## Mg₈Ni₃Mn₂O₁₃ in #1, temperature: 300
HSE06 hybrid DFT results
remark: without scattering by spins
κL along the highest-κL direction (BTE, HSE06, 300 K): 13.40 W/(m·K)
mean phonon thermal conductivity κph at 300 K for isotopically pure material (Boltzmann transport, HSE06): 12.43 W/(m·K)
a-axis lattice thermal conductivity at 300 K (BTE, HSE06): 11.69 W/(m·K)
HSE06 phonon thermal conductivity in the b direction at 300 K from Boltzmann transport theory: 13.31 W/(m·K)
lattice part of the thermal conductivity parallel to c at 300 K (Boltzmann transport theory, HSE06 hybrid DFT): 11.95 W/(m·K)

## K₂Cu₃(SeO₃)₄ in #2, temperature: 300
HSE06 hybrid DFT results
remark: without scattering by spins
κL along the highest-κL direction (BTE, HSE06, 300 K): 1.08 W/(m·K)
mean phonon thermal conductivity κph at 300 K for isotopically pure material (Boltzmann transport, HSE06): 0.74 W/(m·K)
a-axis lattice thermal conductivity at 300 K (BTE, HSE06): 0.76 W/(m·K)
HSE06 phonon thermal conductivity in the b direction at 300 K from Boltzmann transport theory: 0.83 W/(m·K)
lattice part of the thermal conductivity parallel to c at 300 K (Boltzmann transport theory, HSE06 hybrid DFT): 0.43 W/(m·K)

## NaNbO2 in P-6m2, temperature: 300
HSE06 hybrid DFT results
κL along the highest-κL direction (BTE, HSE06, 300 K): 42.43 W/(m·K)
mean phonon thermal conductivity κph at 300 K for isotopically pure material (Boltzmann transport, HSE06): 31.59 W/(m·K)
Γ_4ph/Γ_total of heat-carrying modes (300 K, BTE, HSE06): 7.4 %
mean free path above which phonons carry half of the heat at 300 K (Boltzmann transport, HSE06): 45.6 nm
a-axis lattice thermal conductivity at 300 K (BTE, HSE06): 42.43 W/(m·K)
HSE06 phonon thermal conductivity in the b direction at 300 K from Boltzmann transport theory: 42.43 W/(m·K)

## Hf₃V₄O₁₆ in #2, temperature: 300
HSE06 hybrid DFT results
κL along the highest-κL direction (BTE, HSE06, 300 K): 2.23 W/(m·K)
mean phonon thermal conductivity κph at 300 K for isotopically pure material (Boltzmann transport, HSE06): 2.04 W/(m·K)
Γ_4ph/Γ_total of heat-carrying modes (300 K, BTE, HSE06): 5.8 %
mean free path above which phonons carry half of the heat at 300 K (Boltzmann transport, HSE06): 16.1 nm
a-axis lattice thermal conductivity at 300 K (BTE, HSE06): 2.08 W/(m·K)
HSE06 phonon thermal conductivity in the b direction at 300 K from Boltzmann transport theory: 1.85 W/(m·K)

## ScTa₃O₆ in #182, temperature: 300
HSE06 hybrid DFT results
κL along the highest-κL direction (BTE, HSE06, 300 K): 47.28 W/(m·K)
mean phonon thermal conductivity κph at 300 K for isotopically pure material (Boltzmann transport, HSE06): 34.54 W/(m·K)
Γ_4ph/Γ_total of heat-carrying modes (300 K, BTE, HSE06): 2.8 %
mean free path above which phonons carry half of the heat at 300 K (Boltzmann transport, HSE06): 92.6 nm
a-axis lattice thermal conductivity at 300 K (BTE, HSE06): 47.28 W/(m·K)
HSE06 phonon thermal conductivity in the b direction at 300 K from Boltzmann transport theory: 47.28 W/(m·K)

## CuAlSi2As4 in I-42m, temperature: 300
HSE06 hybrid DFT results
κL along the highest-κL direction (BTE, HSE06, 300 K): 30.98 W/(m·K)
mean phonon thermal conductivity κph at 300 K for isotopically pure material (Boltzmann transport, HSE06): 29.28 W/(m·K)
Γ_4ph/Γ_total of heat-carrying modes (300 K, BTE, HSE06): 13.0 %
mean free path above which phonons carry half of the heat at 300 K (Boltzmann transport, HSE06): 293.1 nm
a-axis lattice thermal conductivity at 300 K (BTE, HSE06): 30.98 W/(m·K)
HSE06 phonon thermal conductivity in the b direction at 300 K from Boltzmann transport theory: 30.98 W/(m·K)

## BeGa₄S₇ in #5, temperature: 300
HSE06 hybrid DFT results
κL along the highest-κL direction (BTE, HSE06, 300 K): 12.82 W/(m·K)
mean phonon thermal conductivity κph at 300 K for isotopically pure material (Boltzmann transport, HSE06): 11.94 W/(m·K)
Γ_4ph/Γ_total of heat-carrying modes (300 K, BTE, HSE06): 5.7 %
mean free path above which phonons carry half of the heat at 300 K (Boltzmann transport, HSE06): 155.2 nm
a-axis lattice thermal conductivity at 300 K (BTE, HSE06): 12.10 W/(m·K)
HSE06 phonon thermal conductivity in the b direction at 300 K from Boltzmann transport theory: 10.54 W/(m·K)

## Pb₃Cu₈ZnO₈ in #3, temperature: 300
HSE06 hybrid DFT results
κL along the highest-κL direction (BTE, HSE06, 300 K): 3.35 W/(m·K)
mean phonon thermal conductivity κph at 300 K for isotopically pure material (Boltzmann transport, HSE06): 2.80 W/(m·K)
Γ_4ph/Γ_total of heat-carrying modes (300 K, BTE, HSE06): 9.9 %
mean free path above which phonons carry half of the heat at 300 K (Boltzmann transport, HSE06): 56.0 nm
a-axis lattice thermal conductivity at 300 K (BTE, HSE06): 3.30 W/(m·K)
HSE06 phonon thermal conductivity in the b direction at 300 K from Boltzmann transport theory: 2.31 W/(m·K)

## IrV(BO3)2 in R-3, temperature: 300, grain: 50
HSE06 hybrid DFT results
remark: without scattering by spins
κL along the highest-κL direction (BTE, HSE06, 300 K): 46.88 W/(m·K)
mean phonon thermal conductivity κph at 300 K for isotopically pure material (Boltzmann transport, HSE06): 41.79 W/(m·K)
a-axis lattice thermal conductivity at 300 K (BTE, HSE06): 46.88 W/(m·K)
HSE06 phonon thermal conductivity in the b direction at 300 K from Boltzmann transport theory: 46.88 W/(m·K)
lattice part of the thermal conductivity parallel to c at 300 K (Boltzmann transport theory, HSE06 hybrid DFT): 29.92 W/(m·K)

## ZrSiO₄ in #141, temperature: 300
HSE06 hybrid DFT results
κL along the highest-κL direction (BTE, HSE06, 300 K): 23.76 W/(m·K)
mean phonon thermal conductivity κph at 300 K for isotopically pure material (Boltzmann transport, HSE06): 21.27 W/(m·K)
Γ_4ph/Γ_total of heat-carrying modes (300 K, BTE, HSE06): 4.0 %
mean free path above which phonons carry half of the heat at 300 K (Boltzmann transport, HSE06): 50.5 nm
a-axis lattice thermal conductivity at 300 K (BTE, HSE06): 19.42 W/(m·K)
HSE06 phonon thermal conductivity in the b direction at 300 K from Boltzmann transport theory: 19.42 W/(m·K)
observed: thermal conductivity = 0.0401 W/(cm K) (zircon, single crystal, in the basal plane, 318.7 K, natural crystal with some impurity)

## RbB₂PO₆ in #33, temperature: 300
HSE06 hybrid DFT results
κL along the highest-κL direction (BTE, HSE06, 300 K): 2.93 W/(m·K)
mean phonon thermal conductivity κph at 300 K for isotopically pure material (Boltzmann transport, HSE06): 1.60 W/(m·K)
Γ_4ph/Γ_total of heat-carrying modes (300 K, BTE, HSE06): 19.1 %
mean free path above which phonons carry half of the heat at 300 K (Boltzmann transport, HSE06): 2.6 nm
a-axis lattice thermal conductivity at 300 K (BTE, HSE06): 1.31 W/(m·K)
HSE06 phonon thermal conductivity in the b direction at 300 K from Boltzmann transport theory: 0.29 W/(m·K)

## MgRh₂S₄ in #227, temperature: 300
HSE06 hybrid DFT results
κL along the highest-κL direction (BTE, HSE06, 300 K): 31.12 W/(m·K)
mean phonon thermal conductivity κph at 300 K for isotopically pure material (Boltzmann transport, HSE06): 31.49 W/(m·K)
Γ_4ph/Γ_total of heat-carrying modes (300 K, BTE, HSE06): 3.1 %
mean free path above which phonons carry half of the heat at 300 K (Boltzmann transport, HSE06): 230.4 nm
a-axis lattice thermal conductivity at 300 K (BTE, HSE06): 31.12 W/(m·K)
HSE06 phonon thermal conductivity in the b direction at 300 K from Boltzmann transport theory: 31.12 W/(m·K)